DFT results

PBEsol ΔSCF on r²SCAN+rVV10 geometries run on amorphous HfO2 with 6.7 OH per nm², surface O atom (bonded to 3 Hf; 3.7 Å below the adsorbate-free surface's top heavy atom) beside intact adsorbed HCHO, coverage 0.84 per nm² (remark: its lab check passed, but had no case like this; one small patch, and a learned potential made the glass; at best metastable, as a reacted form is lower; a bond of the surface opens) finished: O 1s binding energy (referenced to the vacuum level of the adsorbate-free surface, calibrated to one measured line) = 534.54 eV, O 1s BE shift from the substrate signal = 0.03 eV
r²SCAN ΔSCF on r²SCAN+rVV10 geometries run on amorphous SiO2 with 4.1 OH per nm², surface O atom (bonded to H and Si, and to Mg of the adsorbate; 0.4 Å below the adsorbate-free surface's top heavy atom; one of 2 alike) beside intact adsorbed MgCp2, coverage 0.69 per nm² (remark: its lab check passed, but had no case like this; one small patch, and a learned potential made the glass; the surface is metastable, as it has a lower form; partly dissociated, with a bond stretched by over 18%) finished: O 1s binding energy (referenced to the vacuum level of the adsorbate-free surface, calibrated to one measured line) = 538.37 eV, O 1s BE shift from the substrate signal = 0.17 eV, initial-state part of BE(O 1s) − BE(substrate O 1s) = 0.16 eV, core-hole screening contribution to the O 1s BE shift relative to the substrate signal = 0.01 eV